First-principles data

crystal  symmetry  system  theory  remark  result
monoclinic GdO24Y15  C2  (110) surface plane, Y3O6 termination above Y and, on the other side, YO2 termination above O  DFT-r2SCAN  -  mean surface energy γ 1.34 J m⁻²; position of filled surface states above the valence band edge 0.38 eV; depth of empty surface states below the conduction band minimum 0.71 eV; directionally averaged mean tensile surface stress f 0.3 N/m
monoclinic BaInNbO5  C2/c  (110) surface plane, O termination above Ba  DFT-r2SCAN  -  tensile surface stress τ averaged over in-plane directions 0.0 N/m
triclinic DyPSSe3  P-1  N substitutional on S  r2SCAN+rVV10 with HSE06 band edges  -  full width at half maximum of the emission band at 300 K for electron capture at charge 0 0.41 eV
trigonal AlO6ScTe  P-31c  hole trapped by its own lattice distortion  DFT-r2SCAN  -  polaron binding energy 0.75 eV; level energy relative to the VBM (E − E_VBM) 1.95 eV; strain energy of the distorted lattice 1.20 eV; hopping activation energy E_a 0.13 eV
Bi3InSn2Se8  C2/m  Li on Sn's site, in the growth that favours it most  r2SCAN+rVV10 with HSE06 band edges  -  midgap formation energy 0.96 eV
cubic Sc2O3  Ia-3  Cl on O's site  DFT-HSE06  -  zero-phonon line for hole capture in charge state 0 5.07 eV; Franck–Condon shift for hole capture at charge 0 1.11 eV; mean phonon energy ħω for hole capture at q = 0 62 meV; HR factor S, lower limit (h⁺ capture, charge state 0) 18.0; classical barrier height E_b for nonradiative h⁺ capture at q = 0 3.52 eV; peak photon energy emitted if hole capture by the 0 charge state is radiative 3.96 eV
hexagonal HHoSe  P-6m2  (11-22) surface plane, half a plane of HHoSe termination above HHoSe, from the bulk band edges  DFT-HSE06  4f levels left out  VBM depth below vacuum 4.72 eV
orthorhombic Bi2La4S9  Pnma  La monovacancy, site 4c at 0.32 0.25 0.27, in the growth that favours it most  r2SCAN+rVV10 with HSE06 band edges  further charges may be stable  midgap formation energy 2.13 eV